Simulation summary

| Crystal | Symmetry | Case | Method | Remark | Hole mass (harmonic mean over directions) [m_e] |
|---|---|---|---|---|---|
| Bi2ScAlO6 | R3 | 1 + 1 superlattice | RPBE | doubtful | 2.041 |